PBEsol predicts that Tl2SrZn2S4 [C2/m] has an average of the 14 shortest interatomic distances from the Tl site of 3.573 Å. HSE06+D3 gives CO2-III [Cmce] (at 0.5 GPa) a theoretical electronic band gap of 8.4 eV. r²SCAN+rVV10 gives MoTaS4 [P-6m2] (ε = -1.5% along [0001], all other strain components zero) a density of electronic states g(E) within roughly 0.2 eV on either side of the Fermi level of 0.390 states/eV per atom, an E_strain of 0.926 meV atom⁻¹ and a uniaxial stress (+ tensile, − compressive) of -0.903 GPa. r2SCAN predicts that CrPt4 [P-1] (-3.6% biaxial strain parallel to (100)) has a density of electronic states g(E) within roughly 0.4 eV on either side of the Fermi level of 1.066 states/eV per atom and a max. atomic spin moment m_s of 2.984 μ_B. PBEsol predicts that V2IrNi2Si4 [P3m1] ([0001] axis strained uniaxially by -1%) has a mean lateral strain ε_lat of 0.356 %. r2SCAN predicts that Sr2Pt3CdSb4 [P-4m2] has a formation energy of -0.8 eV per atom. LDA predicts that CoCu3 [P4/nmm] (remark: without LO-TO splitting) has an ω_max(Γ) of 287 cm⁻¹. r2SCAN predicts that TiMo4 [I4/m] has a theoretical electronic band gap of 0.0 eV. r2SCAN gives KBa2O6I [R-3] ([11-20] axis strained uniaxially by +1.6%) (remark: doubtful: the cells may differ in a second way, such as a distortion that only some of them made, so their differences needn't come from the stated change) a reciprocal of the direction-averaged inverse hole effective mass of 2.327 m₀, an E_strain of 0.559 meV atom⁻¹ and a uniaxial stress (+ tensile, − compressive) of 1.029 GPa. r2SCAN gives ordered In0.75Ga0.25P0.25Sb0.75 [Pm] (constrained to the In3GaAsSb3 lattice) an average nearest-neighbor distance of 2.646 Å and an average of the 4 shortest interatomic distances from the P site of 2.587 Å. HISS gives Co [P4_132] (-3.6% biaxial strain in (001), no Poisson relaxation) a density of electronic states g(E) within roughly 0.4 eV on either side of the Fermi level of 0.205 states/eV per atom, a spin polarization ratio near the Fermi energy of -20.82 % and a max. atomic spin moment m_s of 2.006 μ_B. When unstrained Co (P63/mmc) is measured, the ordered moment is 1.72 μB (for Co, 0 K, neutron diffraction). revPBE0 predicts that MgPb3S3Se [R3m] has a theoretical smallest valence-to-conduction band gap at the same k-point of 1.763 eV and a median of the optical transition energies of 4.411 eV. r2SCAN predicts that IrGa2O6 [Pnnm] ([100] axis strained uniaxially by +1%) has a density of electronic states g(E) within roughly 0.4 eV on either side of the Fermi level of 0.456 states/eV per atom, an E_strain of 0.190 meV atom⁻¹ and a uniaxial stress (+ tensile, − compressive) of 0.905 GPa. PBEsol predicts that Cr4AgZnSe8 [F-43m] has a formation energy of -0.5 eV per atom. PBEsol predicts that Zr2SnP [P63/mmc] has a cell volume per atom of 21 Å^3/atom. r²SCAN+D3(BJ) gives SnIBr2 [C2/m] (-2% biaxial strain parallel to (001)) a cell volume per atom of 41 Å^3/atom. HSE06 gives Hg3Cd3SSe5 [P3m1] a cell volume per atom of 29 Å^3/atom. rev-vdW-DF2 predicts that SnPt3S3Se5 [Pm] (+2% biaxial strain parallel to (001)) has a density of electronic states g(E) within roughly 0.4 eV on either side of the Fermi level of 0.233 states/eV per atom, an E_strain of 7.270 meV atom⁻¹ and a mean in-plane stress σ_∥ (positive = tensile) of 2.729 GPa. PBEsol predicts that rhombohedral HoOF has a cell volume per atom of 13 Å^3/atom. MACE-MPA-0 (machine-learned potential) gives Rb2MnCl4 [I4/mmm] a formation energy of -1.7 eV per atom. r2SCAN predicts that W7Co6 [R-3m] (+1.2% biaxial strain in the (10-10) plane) has a relative change in the (10-10) interplanar spacing of -1.103 %. r2SCAN predicts that VNi7Ge2 [I4/mmm] (P = 4 GPa) has a density of electronic states g(E) within roughly 0.2 eV on either side of the Fermi level of 0.425 states/eV per atom. optB88-vdW gives TlNO2 [P3_121] (+2.4% biaxial strain parallel to (0001)) an effective mass of electrons of 1.20 m₀. optB86b-vdW gives BaLi2Ga [R-3m] (constrained to the BaCu2Ga lattice) a density of electronic states g(E) within roughly 0.2 eV on either side of the Fermi level of 0.636 states/eV per atom and a ⟨v_F⟩ of 4.258 10⁵ m/s. HSE06 predicts that TiSe [P6_3/mmc] (constrained to the TiPo lattice) has a density of electronic states g(E) within roughly 0.2 eV on either side of the Fermi level of 0.632 states/eV per atom and a ⟨v_F⟩ of 2.373 10⁵ m/s. r2SCAN predicts that Cr4TlGa [P4/nmm] (remark: doubtful) has a formation energy of 0.3 eV per atom. PBEsol predicts that Ti2HfVN4 [R3m] (-3% biaxial strain in the (0001) plane) has a density of electronic states g(E) within roughly 0.2 eV on either side of the Fermi level of 0.465 states/eV per atom, an E_strain of 29.73 meV atom⁻¹ and a mean in-plane stress σ_∥ (positive = tensile) of -16.89 GPa. r2SCAN predicts that ordered Cd0.25Hg0.75S [P-43m] (+3% biaxial strain parallel to (110)) has an E_strain of 11.88 meV atom⁻¹ and a mean in-plane stress σ_∥ (positive = tensile) of 2.519 GPa. r2SCAN gives Ga3P2As [Immm] (constrained to the In3P2As lattice) an average nearest-neighbor distance of 2.649 Å and an average of the 6 shortest interatomic distances from the Ga site of 2.784 Å. PET-MAD-S 1.6 (machine-learned potential) gives La4BiAs2Te [P2/m] an incompressibility of 53 GPa. LAK predicts that AgIn3P2Se2 [P-4m2] has a theoretical smallest valence-to-conduction band gap at the same k-point of 0.841 eV. SevenNet-l3i5+D3(BJ) (machine-learned potential) gives Ga3AlN3P [R3m] an incompressibility of 136 GPa.